La3Fe2B2N3 in I4/mmm, (100) surface, 3.6 Å film by r²SCAN+rVV10 → magnetization M 0.63 μB/atom
UHg2(10-10) in P6/mmm, 17.6-Å-thick slab by HSE06 → vacuum work function 4.44 eV
Sc4AuGa3(110) in P4/mmm, 9.4-Å-thick slab by r2SCAN → average DOS within approximately ±0.2 eV of the Fermi level 0.762 states/eV per atom
MgC2 in P42/mnm, Mo substituting for Mg, 1 in 16 by HSE06 → computed energy gap between occupied and unoccupied states 1.574 eV, cell spin magnetic moment 2 μ_B, highest spin magnetic moment among all atomic sites 1.610 μ_B
B20 NiSi in P2_13, Fe at the Ni position, 1 of 16 replaced by LDA (remark: doubtful: it includes the strain energy of another functional's geometry) → ΔE_sub -0.82 eV
Ag4In5(100) in C2/m, 5.0-Å-thick slab by PBEsol → average nearest-neighbor distance 2.889 Å, vertical distance between the film's topmost and bottommost nuclei 4.698 Å, minimum nearest-neighbour distance 2.828 Å
ZrPd3 in I4/mmm by SOGGA → elastic Debye temperature θD 367.7 K
MgCd2HgSeTe3 in P1 by PET-MAD-S 1.6+D3(BJ) (machine-learned potential) → formation energy per atom -0.62 eV atom⁻¹
TaPd3 in P63/mmc, (10-10) surface, 14.2 Å film by HSE06 → computed energy band gap 0.00 eV
Ag3Pd3Sn2 in Pmm2 by SevenNet-0 (machine-learned potential) → volume 17.7 Å3/atom
Sc2PdCuAl4(010) in Amm2, 10.3-Å-thick slab by MACE-MPA-0 (machine-learned potential) → specific surface energy 1.44 J/m²
TiTa3Co7Cu in P3m1, Ir substituting for Co (next to 6 Co), 1 in 21 by PET-OMat-S (machine-learned potential) → ΔE_sub -0.50 eV
Ca2CuO3(100) in Immm, 9.7-Å-thick slab by r2SCAN → average DOS within approximately ±0.2 eV of the Fermi level 0.207 states/eV per atom
Hf5N4(100) in I4/m, 14.2-Å-thick slab by HSE12 (remark: doubtful: it includes the strain energy of another functional's geometry) → specific surface energy 2.25 J/m²
K2CuCoH6(11-20) in P-3m1, 5.6-Å-thick slab by r2SCAN → ionisation energy 2.85 eV
tolbachite (CuCl2), atomically thin sheet, 1-layer slab by PBEsol+D3(BJ) → average DOS within approximately ±0.2 eV of the Fermi level 1.119 states/eV per atom, highest spin magnetic moment among all atomic sites 0.000 μ_B
LaPtSi2 in Cmcm by r2SCAN → average DOS within approximately ±0.4 eV of the Fermi level 0.335 states/eV per atom
Au4In2SnSb in I4/mmm by r²SCAN+SOC → average DOS within approximately ±0.4 eV of the Fermi level 0.392 states/eV per atom
YVO4 in I41/amd, Bi substituting for V, 1 in 6 by DSH+SOC → computed max. energy gap near EF 5.367 eV, computed energy gap between occupied and unoccupied states 5.367 eV [lab value: undoped YVO4 (I41/amd): band gap 3.7 eV (host lattice of activated phosphor)]
NbWMo3(110) in I4mm, 4.5-Å-thick slab by HSE06 → average DOS within approximately ±0.2 eV of the Fermi level 0.844 states/eV per atom
Pt2Ag3, (110) film, about 9 Å thick ({210} on the underlying cubic axes) by r2SCAN → average DOS within approximately ±0.2 eV of the Fermi level 0.534 states/eV per atom
Cs3Ag2Cl3Br2 in I4/mmm by PET-OMAD-S (machine-learned potential) → formation energy per atom -1.36 eV atom⁻¹
ScHf5Si4 in P4/m, neutral Si vacancy, 40-atom cell by mBEEF → average DOS within approximately ±0.4 eV of the Fermi level 0.738 states/eV per atom
In3GaAl4Sb3As5 in Pm by HSE06 → volume 27.2 Å3/atom